## Si, pair made of Zn at a substitutional site and Al at a substitutional site, charge 0, spin 1/2, about Cs symmetry, nucleus: Si with 4 Si at 2.35 to 2.36 Å, 2.35 Å from the atom with the most spin, mean of 2 alike
DD-PBE0 on HSE06 geometries results
remark: the cell is far too small for this state; the isotropic part lacks core polarization
isotropic ²⁹Si hyperfine parameter A_iso: -0.41 MHz
²⁹Si anisotropic hyperfine parameter b (with A∥ = a + 2b): -3.44 MHz

## alpha-quartz SiO2 (P3221), As on Si's site next to interstitial F, charge -1, spin 1/2, about C1 symmetry, nucleus: Si with 4 O at 1.59 to 1.63 Å, 3.04 Å from the atom with the most spin
DD-PBE0 on HSE06 geometries results
remark: this charge is never the stable one; the isotropic part lacks core polarization
isotropic ²⁹Si hyperfine parameter A_iso: 9.56 MHz
²⁹Si anisotropic hyperfine parameter b (with A∥ = a + 2b): 0.55 MHz

## Si2N2O (Cmc2_1), Al-on-Si substitution, charge +1, spin 1, about C1 symmetry, nucleus: Si with 1 O at 1.60 Å and 3 N at 1.70 to 1.77 Å, 1.77 Å from the atom with the most spin
r2SCAN on HSE06 geometries results
remark: the isotropic part lacks core polarization
isotropic ²⁹Si hyperfine parameter A_iso: 12.0 MHz
²⁹Si anisotropic hyperfine parameter b (with A∥ = a + 2b): 0.26 MHz

## beta-Si3N4 (P63/m), interstitial Fe, charge +2, spin 2, about Ci symmetry, nucleus: Si with 4 N at 1.72 to 1.78 Å, 3.47 Å from the atom with the most spin, mean of 2 alike, the highest in isotropic coupling's size of 3 such
r2SCAN on HSE06 geometries results
remark: the isotropic part lacks core polarization
isotropic ²⁹Si hyperfine parameter A_iso: 0.65 MHz
²⁹Si anisotropic hyperfine parameter b (with A∥ = a + 2b): -0.32 MHz

## 4H-SiC (P63mc), N on C's site next to interstitial F, 4H polytype, charge +1, spin 1/2, on the quasi-cubic site of C, about Cs symmetry, nucleus: Si with 1 N at 1.79 Å and 3 C at 1.86 to 1.88 Å, 1.79 Å from the atom with the most spin, mean of 2 alike
PBEsol on HSE06 geometries results
remark: this charge is never the stable one; the isotropic part lacks core polarization
isotropic ²⁹Si hyperfine parameter A_iso: 2.13 MHz
²⁹Si anisotropic hyperfine parameter b (with A∥ = a + 2b): -1.31 MHz

## HfSiO4 (I4_1/amd), pair made of a H interstitial defect and a vacant O site, charge 0, spin 1/2, about Cs symmetry, nucleus: Si with 1 H at 1.47 Å and 3 O at 1.62 Å, 3.18 Å from the atom with the most spin
DD-PBE0 on HSE06 geometries results
remark: this charge is never the stable one; the isotropic part lacks core polarization
isotropic ²⁹Si hyperfine parameter A_iso: -330 MHz
²⁹Si anisotropic hyperfine parameter b (with A∥ = a + 2b): -10.2 MHz

## zincblende Si0.5Ge0.5, silicon–germanium divacancy, an ordered alloy, charge +1, spin 1/2, about Cs symmetry, nucleus: Si with 3 Ge at 2.39 to 2.40 Å, with the most spin
PBEsol on HSE06 geometries results
remark: the isotropic part lacks core polarization
isotropic ²⁹Si hyperfine parameter A_iso: -181 MHz
²⁹Si anisotropic hyperfine parameter b (with A∥ = a + 2b): -28.1 MHz